At the r²SCAN+rVV10 with HSE06 band edges level, a CaS(100) [Fm3̄m]/Sr₂NI(0001) [R3̄m] stack shows a valence band lineup (CaS measured from Sr₂NI) of 0.734 eV and a conduction band lineup (CaS measured from Sr₂NI) of 1.33 eV.
According to r²SCAN+rVV10 with HSE06 band edges, a NaF(100) [Fm3̄m]/NaI(100) [Fm3̄m] stack has a valence band lineup (NaF measured from NaI) of -3.33 eV and a conduction band lineup (NaF measured from NaI) of 1.04 eV.
According to r²SCAN+rVV10 with HSE06 band edges, P21/c HfO2(11-1) on Cmc21 Ag2GeS3(100) has a valence band lineup (HfO₂ measured from Ag₂GeS₃) of -1.93 eV and a conduction band lineup (HfO₂ measured from Ag₂GeS₃) of 2.11 eV.
At the r²SCAN+rVV10 with HSE06 band edges level, a BaZrO₃(110) [Pm3̄m]/BaBiO₃(101̄) [C2/m] stack shows a valence band lineup (BaZrO₃ measured from BaBiO₃) of -2.04 eV and a conduction band lineup (BaZrO₃ measured from BaBiO₃) of 2.05 eV.
At the r²SCAN+rVV10 with HSE06 band edges level, Fm-3m SrF2(110) on R-3m KPrS2(10-14), fit 2 (remark: 4f levels left out) shows a valence band lineup (SrF₂ measured from KPrS₂) of -4.21 eV and a conduction band lineup (SrF₂ measured from KPrS₂) of 1.79 eV.
According to r²SCAN+rVV10 with HSE06 band edges, a SiO₂(101̄0) [P3₂21]/MgSb₂O₆(101) [P4₂/mnm] stack has a valence band lineup (SiO₂ measured from MgSb₂O₆) of -1.47 eV and a conduction band lineup (SiO₂ measured from MgSb₂O₆) of 3.12 eV.
According to r²SCAN+rVV10 with HSE06 band edges, I41/a CaWO4(101) on I-42d ZnCN2(110) has a valence band lineup (CaWO₄ measured from ZnCN₂) of -1.10 eV and a conduction band lineup (CaWO₄ measured from ZnCN₂) of -0.442 eV.
According to r²SCAN+rVV10 with HSE06 band edges, a MoTe₂(0001) [P6₃/mmc]/CsF(100) [Fm3̄m] stack has a valence band lineup (MoTe₂ measured from CsF) of 2.00 eV and a conduction band lineup (MoTe₂ measured from CsF) of -4.13 eV.